Calculated properties

Crystal, Space group, System, Method, Remark, Result
amorphous SiO2 surface with a coverage of 4.1 OH/nm², -, "etch step (*O)Si(OH)3 + H2O(g) + NH3(g) → *OH + NH3(g) + Si(OH)4(g) (H2O breaking the last Si-O back bond, with NH3 as the proton's relay; once the site has reacted with 2 H2O), at the Si that starts bonded to O at 1.60, O at 1.61, O at 1.63 and O at 1.64 Å, whose 1.63 Å bond breaks, 1.45 nm² cell", r2SCAN+rVV10, "one patch of a glass that a learned potential made; one site of one small amorphous model; the reference surface relaxed to a lower form; the surface is metastable, as it has a lower form", ZPE correction to the activation energy from the adsorbed state 0.04 eV; transition-state ZPVE relative to that of the separated reactants 0.24 eV; ΔZPE for co-adsorption of both molecules prior to reaction 0.20 eV; ΔZPE of reaction (isolated reactants to isolated products) 0.00 eV
zinc-blende InAs, F-43m, "Mn on In's site, charge -1, 5 unpaired electrons", HSE, -, manganese–arsenic distance for the 4 closest arsenic neighbors 2.57 Å; harmonic manganese–arsenic stretch constant for the 4 closest arsenic atoms 4.3 eV/Å²
reaction (Cp)* → cyclo[CCHCHCHCH]* + H* on Ir(211) precovered with 5.5 O per nm², -, 1.09 nm² cell, RPBE//rev-vdW-DF2, not checked against measurements, "energy change of the surface reaction, each species adsorbed on its own 0.34 eV"
trivanadium silicide, Pm-3n, "Si lattice sites left vacant at random, 6.2 per 100 lattice sites, or 25% of the Si sites, begun with parallel moments, atoms at rest, averaged over directions", PBEsol + Kubo-Greenwood, "may be somewhat high, as the method gives the perfect crystal a resistivity too; many defects may have changed form on relaxing", residual resistivity ρ_↑ of the spin channel parallel to the initial magnetic moments 200 μΩ-cm; spin-resolved residual resistivity for spin opposite to the starting magnetization 200 μΩ-cm
"Mg-W codoped zincblende AlN with 12.5% and 4.17% of the cations replaced, respectively", -, "stress-free, one quasi-random Al40Mg6W2N48 cell", r2SCAN+rVV10, not checked against measurements, a lattice parameter 4.425 Å
H-free a-SiO_xC_y with 9 at.% C (cell composition Si42C10O64), -, "reaction Si-O + HBr → Si-Br + H-O of one molecule with one Si-O bond, at one 1.67 Å bond picked as typical, with the attacked Si bonded to 3 O and 1 C, and the leaving O to 2 Si at an angle of 131° to the bond", PBE0-D3(BJ) on r2SCAN+rVV10 geometries, "barely checked against measurements; the glass is a bond-switching model; probably about 0.2 eV too low, to judge by coupled cluster on molecules", energy of the activated complex relative to the free gas and the bare glass 1.80 eV; energy barrier relative to the most stable pre-reaction complex at the bond 2.36 eV
the aqueous cleavage of the Si-O bond of Si(OH)3-OPO(OH)2 (a cluster model of phosphosilicate glass) by water (helped by NH3), -, "3 further explicit waters, etchant at 1 mol/L, associative path", PBE0-D3(BJ)/SMD//B3LYP-D4, this method missed its lab check, "relative Gibbs energy of the pre-reactive complex (25 °C, separated reactants as zero) -72.1 kJ mol⁻¹; relative Gibbs energy of TS1 (Si-O bond forming and H transfer, 25 °C, separated reactants taken as zero) -21.0 kJ mol⁻¹; ΔG(INT) vs. separated reactants (adduct, 25 °C) -22.7 kJ mol⁻¹; relative free energy of the product complex (PC) at 25 °C, with the sum of the isolated reactants set to zero -66.7 kJ mol⁻¹"
interstitial H near the interface of orthorhombic HfO2(100) on amorphous SiO2, -, "6.4 Å into the amorphous SiO2 from interface 1, bonded to 1 O at charge +1, bonded to 1 Si at charge -1", HSE, one site in one model, "net spin moment of the cell at charge +1 0.00 μ_B; minimum bond length at the H atom (H–O bond), charge state +1 0.975 Å; IAO partial charge on H (charge state +1) 0.45 e"
4H-carborundum, -, "pair made of magnesium substituting for silicon and phosphorus substituting for carbon, 4H polytype, charge 0, Cs but nearly C3v symmetry, local vibrational mode: the highest of 4, mostly of atoms other than the defect's Mg", HSE06 at r2SCAN's lattice, may lie within the host's longitudinal optical band, mode frequency (harmonic) 978 cm-1
non-crystalline In-Ga oxide of metal composition In:Ga = 2:1, -, "O atom (bonded to 2 In and 1 Ga; 3.16 Å from the defect) at an O vacancy (charge 0; the missing O was bonded to 1 In and 2 Ga; nearest metals Ga at 1.7 Å, Ga at 2.0 Å, In at 2.4 Å, In at 2.9 Å and Ga at 3.7 Å)", LAK on r2SCAN geometries, such values missed their lab check; a learned potential made the glass; it may ionize in a larger cell, ¹⁷O NMR quadrupolar coupling parameter C_Q 3.70 MHz
cobalt disilicide, Fm-3m, "anti-site disordering, long-range order parameter 0.74, where 1 is ordered and 0 random, begun with parallel moments", r2SCAN on PBEsol geometries, not fully relaxed; this functional tends to overestimate metals' moments, average local moment magnitude 0.13 μ_B; maximum absolute atomic magnetic moment 1.94 μ_B
pristine RuAl(110), -, "ordered monolayer of the thiol C6H5F9S (R-SH → RS* + ½ H2, R = 1H,1H,2H,2H-perfluorohexyl)", BEEF-vdW on rev-vdW-DF2 geometries, "not checked against measurements; r2SCAN+rVV10's magnetism here may be an artefact; a small difference, which magnifies errors", energy change per molecule added on taking the packing density from 2.28 to 2.66 per nm² (negative if energy is released) -3.0 eV; energy change per molecule added on taking the packing density from 2.66 to 3.19 per nm² (negative if energy is released) -2.5 eV
thermal ScBr3–SiH3Cl ALD of ScSi onto a ScSi(010) slab terminated by both Sc and Si (axes c < a < b), -, "doses: 10 Pa for 2 s then 100 Pa for 10 s, with 5 s purges", a mean-field microkinetic model on rev-vdW-DF2 (worse than guessing on published processes), "this model missed its lab check; the model has no silicide that is richer in Si; some by-products' volatility is assumed; no growth of ScSi; that may be false, as this functional puts deposition too far uphill", net growth per cycle of scandium at a deposition temperature of 400 °C 0.00 atoms/nm²
cyclo[C(CH3)(SiCl2)CHCHCHCH] adsorbed on Si-terminated HfSi(210) (axes b < c < a), -, -, optB88-vdW//rev-vdW-DF2, the same calculation in rev-vdW-DF2 missed its lab check, "ΔE_form (ref. CH4(g), SiH4(g), HCl(g), H2(g)) 2.55 eV"
tungsten silicide, I4/mmm, "migration of the carbon interstitial, in the slowest direction, along [001]", r2SCAN + harmonic transition-state theory, "not checked against measurements; most of the impurity would be trapped at vacancies, so a measured diffusivity would be lower", "base-10 logarithm of the diffusivity D (m²/s) at 100 °C -18.6; base-10 logarithm of the diffusivity D (m²/s) at 400 °C -13.1; base-10 logarithm of the diffusivity D (m²/s) at 800 °C -10.6; activation energy for diffusion from the Arrhenius slope at 400 °C 0.91 eV; log10 D_0 (D_0 in m²/s, T = 400 °C) -6.3"
non-crystalline In-Zn oxide of metal composition In:Zn = 5:1, -, "In atom (bonded to 6 O; 3.29 Å from the defect) at interstitial H (charge -1; as H on metal; nearest metals In at 1.9 Å, In at 2.0 Å, In at 2.9 Å, In at 3.1 Å and In at 3.3 Å)", r²SCAN, "not checked against measurements; a learned potential made the glass; usually not the lowest form at this charge; includes a lasting rearrangement of the glass; without the cell's charged background, about 0.2 eV higher per unit of positive charge; with the core hole its sign may differ", "initial-state In 1s core-level shift (CLS) from the mean In binding energy in the defect-free film -0.13 eV; initial-state contribution to the In 1s binding energy shift, referenced to the same atom with no defect present 0.22 eV"
the reaction cyclo[C(CH3)(SiCl3)CHCHCHCH]* → cyclo[C(CH3)(SiCl2)CHCHCHCH]* + Cl* on Si-terminated ZrSi2(021) (axes c < a < b), -, -, rev-vdW-DF2, -, "r(Si···Cl) of the scissile bond in the transition structure 2.72 Å; modulus of the imaginary harmonic frequency of the transition structure on a rigid slab 138 cm-1; Q_ads^TS (Bader, net) -1.78 e; ΔZPE‡ (forward) -0.05 eV"
reaction RhCl(PF3)2(g) + SiHCl3(g) → Rh(SiCl3)(PF3)2(g) + HCl(g), -, -, PBE0-D3(BJ)//ωB97X-D3(BJ), not checked against measurements; an atom bridges the metal and another atom in the product, reaction enthalpy ΔH_r (298 K) -1.3 kJ mol⁻¹
indium monophosphide, -, "potassium substituting for indium, charge -2, K relaxed off the site, no free-carrier scattering", HSE06 (partly with r2SCAN force constants) + T-matrix and Boltzmann transport, the same calculation in r2SCAN missed its lab check on dopants that give free carriers; the defect's scattering is probably a little low, κ_L at room temperature with 1 × 10¹⁷ defects/cm³ 70.2 W/m·K; 300 K lattice thermal conductivity at a defect density of 1E18 cm-3 61.0 W/m·K; lattice thermal conductivity at room temperature for a defect concentration of 1 × 10¹⁹ cm⁻³ 38.4 W/m·K; 300 K lattice thermal conductivity at a defect density of 1E20 cm-3 18.2 W/m·K; phonon thermal conductivity at room temperature and a defect density of 1 × 10²¹ cm⁻³ 6.75 W/m·K
"aqueous cleavage of the Si-H bond of Si-H at a corner of a ten-atom cage cut from silicon and capped with H, as on a (111) face (a cluster model of silicon) by HF with H3O⁺", -, "3 further explicit waters, etchant at 1 mol/L, its parts already together, direct path with no adduct", r2SCAN-D4/SMD//B3LYP-D4, this method missed its lab check; the change with temperature is unreliable, log10 of the Eyring rate constant per bond (s⁻¹) at 80 °C and 1 M preassociated etchant -7.8
dimer-reconstructed Si(100)-(2×1) surface with each dimer atom capped by one F, -, "etch step (*Si)2(*SiF)SiF + F(g) → (*Si)2SiF2 + *SiF (F• breaking the Si-Si dimer bond; doped with As; As in place of a subsurface Si, two bonds from the site), 1.18 nm² cell", r2SCAN+rVV10, "the saddle is that of a neighbour's later inversion, not of the attack", "Si-F separation at the saddle point (bond formed in the reaction) 1.59 Å; Si-Si distance at the transition state, a bond that the reaction breaks 3.78 Å; lower limit of the imaginary vibrational frequency at the transition state 211 cm-1"
Al(CH3CH(CH2)CH3)Br adsorbed on Al-terminated D023-ZrAl3(110), -, -, optB88-vdW//rev-vdW-DF2, the same calculation in rev-vdW-DF2 missed its lab check, formation energy w.r.t. Al(s) + HBr(g) + CH4(g) + H2(g) -0.13 eV
non-crystalline In-Zn oxide of metal composition In:Zn = 1:2, -, "O atom (neighbours Zn at 1.96 Å (which has 4 O), In at 2.06 Å (5 O), Zn at 2.20 Å (4 O), In at 2.38 Å (6 O); 2.43 Å from the defect) at interstitial H (charge -1; as H on metal; nearest metals Zn at 1.7 Å, Zn at 2.0 Å, In at 2.0 Å, In at 2.8 Å and Zn at 3.3 Å)", LAK ΔSCF on r2SCAN geometries, "not checked against measurements; a learned potential made the glass; it may ionize in a larger cell; usually not the lowest form at this charge; without the cell's charged background, about 0.2 eV higher per unit of positive charge", O 1s BE shift vs. mean O BE of the defect-free film -0.14 eV
a-Si3N4 with coverages of 4.3 nm⁻² for F and 4.3 nm⁻² for NH, -, "etch step (*N)3SiF + H(g) → (*N)2SiHF + *N• (H• breaking the Si-N back bond, from the Si side), at a site with one Si that starts bonded to F at 1.58, N at 1.73, N at 1.77 and N at 1.80 Å, whose 1.80 Å bond breaks, 1.16 nm² cell", rev-vdW-DF2//r2SCAN+rVV10, "not checked against measurements; one patch of a glass that a learned potential made; one site of one small amorphous model; the surface is metastable, as it has a lower form", binding energy of the reactant to the surface (negative if bound) -0.27 eV
MoF5* dissociation into MoF4* and F* on the Si-terminated (112) surface of tetragonal MoSi2 with 6.5 preadsorbed Cl atoms per nm², -, 1.24 nm² cell, harmonic transition-state theory on optB88-vdW//rev-vdW-DF2, "the same calculation in rev-vdW-DF2 missed its lab check on clean surfaces' barriers; the surface itself rearranges; the layer rearranges into a higher form than its reference, and a lower one may exist; may include a further rebuilding of the surface; may be too fast, as any rise to the separated fragments isn't counted", log10 k_fwd (s⁻¹) at 200 °C 5.5; log10 k_fwd (s⁻¹) at 300 °C 6.5; log10 k_fwd (s⁻¹) at 400 °C 7.1; decadic logarithm of the reactive sticking coefficient at 300 °C in the absence of blocking by the layer -0.1
non-crystalline In-Ga oxide of metal composition In:Ga = 1:2, -, "O atom (bonded to 1 In and 2 Ga; 3.19 Å from the defect) at an O vacancy (charge +2; the missing O was bonded to 1 In and 2 Ga; nearest metals Ga at 2.0 Å, Ga at 2.3 Å, In at 2.5 Å, Ga at 2.9 Å and Ga at 3.1 Å)", HSE06 on r2SCAN geometries, such values missed their lab check; a learned potential made the glass, ¹⁷O NMR quadrupolar coupling parameter C_Q 6.59 MHz
aqueous oxidation of the Si-Si bond of Si(OH)3-SiH2BH3⁻ (a cluster model of boron-doped silicon) by peracetic acid, -, "3 further explicit waters, etchant at 1 mol/L, multistep oxidation", ωB97M-V/SMD//B3LYP-D4, "this method missed its lab check; in ωB97M-V/SMD it lies below a neighboring minimum, so is no barrier from that side", "ΔG‡(TS2, H transfer) measured from the separated reactants at 25 °C 79.4 kJ mol⁻¹"
gaseous Hg(C9H18NS2)2 (C9H18NS2 has SMILES CC(C)CN(CC(C)C)C(=S)[S-]), -, "from the crystal with space group C2/c, 4 formula units per primitive cell", rev-vdW-DF2, -, total dipole moment μ_tot 0.07 D; d_avg(Hg–S) 2.596 Å
one adsorbed Al atom at a B-type step (triangular microfacet) of Al(111) with an alternating Al–Ag step edge, -, -, r2SCAN+rVV10, "this method missed its lab check on metal adatoms; the adatom is metastable, as it's lower once it enters or rearranges the surface; the added element's arrangement is assumed", "adatom adsorption energy at the lower step edge, referenced to the isolated atom (negative if bound) -3.369 eV"
"diamond(111) fully terminated by H, one H per top-layer C atom", -, "ordered monolayer of the alkene C6H12 (C-H* + R-CH=CH2 → C-CH2CH2R*, R = butyl), 5.21 molecules per nm², 2 per cell", optB88-vdW on rev-vdW-DF2 geometries, this kind of calculation missed its lab check; such changes were mostly too negative, "change in work function after coating, taken as the vacuum-level step with band bending neglected -0.44 eV"
HNMe2 adsorbed on bare monoclinic ZrO2(001), -, "coverage 0.93 per nm², intact", r2SCAN+rVV10, "the surface is metastable, as it has a lower form", adsorption energy (negative if bound) -1.61 eV
SiH2(NEt2)2 adsorbed on bare In0.5Ga0.5As(110), -, "coverage 0.51 per nm², intact", ωB97M-V//r2SCAN+rVV10, the same calculation in r2SCAN+rVV10 missed its lab check; the alloy is an ordered stand-in, adsorption energy (negative if bound) -1.35 eV